Computed values

As$_{2}$SiO$_{5}$ [Cmc2$_{1}$] by HSE06 -> formation energy -1.77 eV per atom
Li$_{2}$BaS$_{2}$ [P$\bar{3}$m1] by RPA@r²SCAN -> formation energy -1.91 eV per atom
Ti$_{2}$RuZn [P4/mmm] by r2SCAN -> formation energy -0.52 eV per atom
KIrTe$_{2}$ [P6$_{3}$/mmc] by SCAN (remark: doubtful: it includes the strain energy of another functional's geometry) -> formation energy -0.65 eV per atom
CoNi2Ga [P4/mmm] by PBEsol -> formation energy -0.21 eV per atom
InSb$_{2}$O$_{4}$Br [P4/mmm] by r²SCAN+D4 -> formation energy -1.56 eV per atom
Zr$_{2}$MgIn [Pmmm] by PBEsol -> formation energy -0.19 eV per atom
CsKWO$_{2}$F$_{4}$ [Cm] by r²SCAN+D3(BJ)-ATM -> formation energy -2.76 eV per atom